Computed values

CaAg$_2$MgF$_6$ (P2$_1$/c, #14), hole transport; HSE06 + spin-orbit coupling (remark: The holes are so heavy that they may hop rather than move in bands, which the calculation assumes); Seebeck coefficient at 300 K and a carrier concentration of 1e+18 cm⁻³: 813 μV/K; Seebeck coefficient at 300 K and a carrier concentration of 1e+19 cm⁻³: 614 μV/K; Seebeck coefficient at 300 K and a carrier concentration of 1e+20 cm⁻³: 416 μV/K; Seebeck coefficient at 300 K and a carrier concentration of 1e+21 cm⁻³: 215 μV/K
SrCaMgAs$_2$ (Cmc2$_1$, #36), free carriers (electrons); r2SCAN + spin-orbit coupling; Seebeck coefficient at 300 K and a carrier concentration of 1e+18 cm⁻³: -396 μV/K; Seebeck coefficient at 300 K and a carrier concentration of 1e+19 cm⁻³: -206 μV/K; Seebeck coefficient at 300 K and a carrier concentration of 1e+20 cm⁻³: -65 μV/K
Y$_2$CF$_2$ (P-3m1, #164), free carriers (electrons); r2SCAN + spin-orbit coupling; Seebeck coefficient at 300 K and a carrier concentration of 1e+18 cm⁻³: -542 μV/K; Seebeck coefficient at 300 K and a carrier concentration of 1e+19 cm⁻³: -345 μV/K; Seebeck coefficient at 300 K and a carrier concentration of 1e+20 cm⁻³: -161 μV/K; Seebeck coefficient at 300 K and a carrier concentration of 1e+21 cm⁻³: -45 μV/K
AlV$_3$O$_9$ (C2/c, #15), hole transport; HSE06 + spin-orbit coupling (remark: The holes are so heavy that they may hop rather than move in bands, which the calculation assumes); Seebeck coefficient at 300 K and a carrier concentration of 1e+18 cm⁻³: 765 μV/K; Seebeck coefficient at 300 K and a carrier concentration of 1e+19 cm⁻³: 567 μV/K; Seebeck coefficient at 300 K and a carrier concentration of 1e+20 cm⁻³: 367 μV/K; Seebeck coefficient at 300 K and a carrier concentration of 1e+21 cm⁻³: 160 μV/K
TmBi2O4Cl (P4/mmm), electrons; r2SCAN + spin-orbit coupling; Seebeck coefficient at 300 K and a carrier concentration of 1e+18 cm⁻³: -345 μV/K; Seebeck coefficient at 300 K and a carrier concentration of 1e+19 cm⁻³: -162 μV/K; Seebeck coefficient at 300 K and a carrier concentration of 1e+20 cm⁻³: -46 μV/K
fibrous red phosphorus, hole transport; HSE06 + spin-orbit coupling; Seebeck coefficient at 300 K and a carrier concentration of 1e+18 cm⁻³: 549 μV/K; Seebeck coefficient at 300 K and a carrier concentration of 1e+19 cm⁻³: 354 μV/K; Seebeck coefficient at 300 K and a carrier concentration of 1e+20 cm⁻³: 181 μV/K; Seebeck coefficient at 300 K and a carrier concentration of 1e+21 cm⁻³: 53 μV/K
RbZn$_4$(BO$_3$)$_3$ (P2/c, #13), free carriers (electrons); r2SCAN + spin-orbit coupling; Seebeck coefficient at 300 K and a carrier concentration of 1e+18 cm⁻³: -397 μV/K; Seebeck coefficient at 300 K and a carrier concentration of 1e+19 cm⁻³: -207 μV/K; Seebeck coefficient at 300 K and a carrier concentration of 1e+20 cm⁻³: -66 μV/K
SrTiO3 (P21/m), holes; HSE06 + spin-orbit coupling; Seebeck coefficient at 300 K and a carrier concentration of 1e+18 cm⁻³: 702 μV/K; Seebeck coefficient at 300 K and a carrier concentration of 1e+19 cm⁻³: 504 μV/K; Seebeck coefficient at 300 K and a carrier concentration of 1e+20 cm⁻³: 308 μV/K; Seebeck coefficient at 300 K and a carrier concentration of 1e+21 cm⁻³: 130 μV/K